DFT results

Hf3GeC in Cmcm was studied in the Boltzmann equation for a metal (r²SCAN, scaled by Ziman's formula, with PBEsol's spin-orbit correction), where its Ziman resistivity ρe-ph at T = 77 K (r²SCAN plus SOC correction, if any) equals 4.52 micro-ohm cm.
WS2 in R3m was studied in PBEsol, with the gap widened to HSE06's, where its ion-clamped dielectric constant (Eg increased to the HSE06 value) equals 11.0 and its static dielectric constant ε0 with a scissor correction to the HSE06 gap equals 11.0.